First-principles data

Within r²SCAN ΔSCF on r²SCAN+rVV10 geometries, a surface O atom (bonded to H and Hf, and to Ti of the adsorbate; accepting an H bond from O; 0.1 Å above the adsorbate-free surface's top heavy atom) beside intact adsorbed Ti(OiPr)4 on hydroxylated m-HfO₂(1̄11) slab with 2.3 singly coordinated and 2.3 bridge-bonded OH groups per nm² of surface (0.57 nm⁻² coverage) (remark: its lab check passed, but had no case like this) is found to have a binding energy Eb of the oxygen 1s level with respect to the vacuum level of the surface without adsorbates (calibrated to one measured line) of 536.57 eV, an O 1s binding energy shift relative to the substrate peak of 1.36 eV, an initial-state component of the O 1s binding energy shift with respect to the substrate line of 0.41 eV and an O 1s core-level shift from the substrate line (final-state part only) of 0.95 eV. A surface O atom (bonded to H and 2 Zn; 0.2 Å above the adsorbate-free surface's top heavy atom) beside intact adsorbed EtSH on hydroxylated wurtzite ZnO(0001), with 5.6 bridging OH per nm² (coverage 0.92 per nm²) was studied in PBEsol ΔSCF on r²SCAN+rVV10 geometries (remark: its lab check passed, but had no case like this; the slab has an unscreened polarization field; the slab's own field lowers the top's lines by roughly 0.2 eV against the substrate's; at best metastable, as a reacted form is lower; a bond of the surface opens), where its binding energy Eb of the oxygen 1s level with respect to the vacuum level of the surface without adsorbates (calibrated to one measured line) equals 534.39 eV and its O 1s binding energy shift relative to the substrate peak equals 0.87 eV. Within PBEsol ΔSCF on r²SCAN+rVV10 geometries, a surface O atom (bonded to 2 Al, and to Al of the adsorbate; accepting an H bond from O; level with the adsorbate-free surface's top heavy atom) beside the adsorbed product of the step O-AlMe2* → O-Al(CH2)* + CH4 (earlier: AlMe3 monomer binds at O-H and loses Me as CH4) on hydroxylated alpha-phase Al₂O₃ (0001) with 15.3 × 10¹⁴ bridging OH groups per cm² (0.73 nm⁻² coverage) (remark: its lab check passed, but had no case like this; the product may have lower forms) is found to have a binding energy Eb of the oxygen 1s level with respect to the vacuum level of the surface without adsorbates (calibrated to one measured line) of 533.87 eV and an O 1s binding energy shift relative to the substrate peak of -0.47 eV. Within PBEsol ΔSCF on r²SCAN+rVV10 geometries, an O atom (bonded to Mo, and to In of the surface) of intact adsorbed MoO2Cl2 on bare bixbyite In2O3(111) (coverage 0.56 per nm²) (remark: its lab check passed, but had no case like this; at best metastable, as a reacted form is lower; less sure, as electrons probably drifted into a level that the hole pulls down) is found to have a binding energy Eb of the oxygen 1s level with respect to the vacuum level of the surface without adsorbates (calibrated to one measured line) of 536.47 eV and an O 1s binding energy shift relative to the substrate peak of 1.36 eV. Within r²SCAN ΔSCF on r²SCAN+rVV10 geometries, a surface O atom (bonded to 2 La, and to Ti of the adsorbate; 0.1 Å below the adsorbate-free surface's top heavy atom) beside the adsorbed product of the step O-H* + Ti(NMe2)4 → O-Ti(NMe2)3* + HNMe2 on hydroxyl-terminated hexagonal La₂O₃(0001) with a surface OH density of 10.0 nm⁻² (0.83 nm⁻² coverage) (remark: its lab check passed, but had no case like this; one of several forms of this termination; the surface is metastable, as it has a lower form; the product may have lower forms; a little less sure, as it converged slowly) is found to have a binding energy Eb of the oxygen 1s level with respect to the vacuum level of the surface without adsorbates (calibrated to one measured line) of 532.88 eV. Within PBEsol ΔSCF on r²SCAN+rVV10 geometries, a surface O atom (bonded to 3 Ru, and to Hf of the adsorbate; 0.1 Å above the adsorbate-free surface's top heavy atom) beside intact adsorbed Hf(NEtMe)4 on (2×2)-O/Ru(0001) (0.25 ML, hcp hollow) (0.57 nm⁻² coverage) (remark: its lab check passed, but had no case like this) is found to have an O 1s binding energy (referenced to the Fermi level, calibrated to one measured line) of 531.06 eV. A surface O atom (bonded to Si, and to Ta of the adsorbate; accepting an H bond from O; 0.2 Å below the adsorbate-free surface's top heavy atom; one of 2 alike) beside the adsorbed product of the step O-H* + O-Ta(NMe2)4* → (O)2Ta(NMe2)3* + HNMe2 (earlier: Ta(NMe2)5 binds at O-H and loses NMe2 as HNMe2) on amorphous SiO₂ with a surface OH density of 4.1 nm⁻² (0.69 nm⁻² coverage) was studied in r²SCAN ΔSCF on r²SCAN+rVV10 geometries (remark: its lab check passed, but had no case like this; one small patch, and a learned potential made the glass; the surface is metastable, as it has a lower form; the product may have lower forms), where its binding energy Eb of the oxygen 1s level with respect to the vacuum level of the surface without adsorbates (calibrated to one measured line) equals 536.38 eV, its O 1s binding energy shift relative to the substrate peak equals -1.82 eV, its initial-state component of the O 1s binding energy shift with respect to the substrate line equals -1.14 eV and its O 1s core-level shift from the substrate line (final-state part only) equals -0.68 eV. A surface O atom (bonded to H and Si, and to Ga of the adsorbate; donating an H bond to N; 0.9 Å below the adsorbate-free surface's top heavy atom) beside intact adsorbed GaMe3 on a-Si₂N₂O whose surface holds 1.7 NH₂, 3.4 OH and 3.4 NH per nm² (0.85 nm⁻² coverage) was studied in PBEsol ΔSCF on r²SCAN+rVV10 geometries (remark: its lab check passed, but had no case like this; one small patch, and a learned potential made the glass; the surface is metastable, as it has a lower form), where its binding energy Eb of the oxygen 1s level with respect to the vacuum level of the surface without adsorbates (calibrated to one measured line) equals 537.30 eV and its O 1s binding energy shift relative to the substrate peak equals 0.95 eV. An O atom (in Cl2MoO2; bonded to Mo, and to 2 Si of the surface) of reacted MoO2Cl2 (split into Cl2MoO (on O) and O (on Si)) on Si(111)–OH (one Si–OH bond on each surface Si) (0.87 nm⁻² coverage) was studied in r²SCAN ΔSCF on r²SCAN+rVV10 geometries (remark: its lab check passed, but had no case like this; an idealized termination; other products may be lower), where its binding energy Eb of the oxygen 1s level with respect to the vacuum level of the surface without adsorbates (calibrated to one measured line) equals 536.09 eV. An O atom (bonded to Ru; one of 2 alike) of intact adsorbed RuO4 on chlorinated rutile TiO2(110), with 2.6 terminal Cl and 2.6 bridging Cl per nm² (0.87 nm⁻² coverage) was studied in PBEsol ΔSCF on r²SCAN+rVV10 geometries (remark: its lab check passed, but had no case like this; less sure, as electrons probably drifted into a level that the hole pulls down), where its binding energy Eb of the oxygen 1s level with respect to the vacuum level of the surface without adsorbates (calibrated to one measured line) equals 537.95 eV and its O 1s binding energy shift relative to the substrate peak equals 1.42 eV. A surface O atom (bonded to H and Ta, and to Ti of the adsorbate; 1.1 Å below the adsorbate-free surface's top heavy atom) beside the adsorbed product of the step O-Ti(NMe2)3* + H2O → O-Ti(NMe2)2(OH)* + HNMe2 (earlier: Ti(NMe2)4 binds at O-H and loses NMe2 as HNMe2) on amorphous Ta2O5 with 4.7 OH per nm² (coverage 0.79 per nm²) was studied in r²SCAN ΔSCF on r²SCAN+rVV10 geometries (remark: its lab check passed, but had no case like this; one small patch, and a learned potential made the glass; the surface is metastable, as it has a lower form; the product may have lower forms), where its binding energy Eb of the oxygen 1s level with respect to the vacuum level of the surface without adsorbates (calibrated to one measured line) equals 536.38 eV, its O 1s binding energy shift relative to the substrate peak equals 1.14 eV, its initial-state component of the O 1s binding energy shift with respect to the substrate line equals 0.16 eV and its O 1s core-level shift from the substrate line (final-state part only) equals 0.98 eV. An O atom (in CO; bonded to C) of reacted Mo(CO)6 (split into C5MoO5 (on Pt) and CO (on Pt)) on clean Pt(111) surface (0.94 nm⁻² coverage) was studied in r²SCAN ΔSCF on r²SCAN+rVV10 geometries (remark: its lab check passed, but had no case like this; other products may be lower), where its O 1s binding energy (referenced to the Fermi level, calibrated to one measured line) equals 532.55 eV. A surface O atom (bonded to 2 Ga, and to Ga of the adsorbate; 0.1 Å below the adsorbate-free surface's top heavy atom) beside reacted GaEt3 (split into C4H10Ga (on O) and C2H5 (on Ga)) on clean β-Ga₂O₃(010) slab (0.73 nm⁻² coverage) was studied in PBEsol ΔSCF on r²SCAN+rVV10 geometries (remark: its lab check passed, but had no case like this; the surface is metastable, as it has a lower form; other products may be lower), where its binding energy Eb of the oxygen 1s level with respect to the vacuum level of the surface without adsorbates (calibrated to one measured line) equals 536.42 eV and its O 1s binding energy shift relative to the substrate peak equals 0.00 eV. An O atom (in a molecule with no bond to the surface; bonded to H and C; donating an H bond to O) of intact adsorbed 2,2,6,6-tetramethyl-3,5-heptanedione (enol) on β-Si₃N₄ (0001) with surface densities of 6.0 nm⁻² for NH₂ and 6.0 nm⁻² for NH (0.67 nm⁻² coverage) was studied in HSE06 ΔSCF on r²SCAN+rVV10 geometries (remark: its lab check passed, but had no case like this), where its binding energy Eb of the oxygen 1s level with respect to the vacuum level of the surface without adsorbates (calibrated to one measured line) equals 537.62 eV. A surface O atom (bonded to 2 Mg, and to Ti of the adsorbate; 0.7 Å above the adsorbate-free surface's top heavy atom) beside the adsorbed product of the step TiCl4 → TiCl3* + Cl* on clean MgO(100) (0.71 nm⁻² coverage) was studied in HSE06 ΔSCF on r²SCAN+rVV10 geometries (remark: its lab check passed, but had no case like this; the product may have lower forms), where its binding energy Eb of the oxygen 1s level with respect to the vacuum level of the surface without adsorbates (calibrated to one measured line) equals 534.17 eV and its O 1s binding energy shift relative to the substrate peak equals 0.48 eV. A surface O atom (bonded to H and Zr; accepting an H bond from O; 0.3 Å above the adsorbate-free surface's top heavy atom) beside intact adsorbed Ti(NMe2)4 on OH-terminated m-ZrO₂(1̄11) (4.5 bridging OH nm⁻²) (0.75 nm⁻² coverage) was studied in r²SCAN ΔSCF on r²SCAN+rVV10 geometries (remark: its lab check passed, but had no case like this; a bond of the surface opens), where its binding energy Eb of the oxygen 1s level with respect to the vacuum level of the surface without adsorbates (calibrated to one measured line) equals 535.37 eV, its O 1s binding energy shift relative to the substrate peak equals 0.71 eV, its initial-state component of the O 1s binding energy shift with respect to the substrate line equals -0.29 eV and its O 1s core-level shift from the substrate line (final-state part only) equals 1.00 eV.